Calculated properties

ωB97M-V/SMD//B3LYP-D4 with no outer waters gives the aqueous species Hf(C6H4O2)(OH)4²⁻ (octahedral, singlet, ligand bound by 2 phenolic O; ligand, in any protonation state: catecholate) a Wiberg bond order from Hf to the ligand's phenolic O of 0.50, a smallest WBI between Hf and coordinated OH⁻ of 0.65 and a maximum Hf–OH Wiberg bond index of 0.70.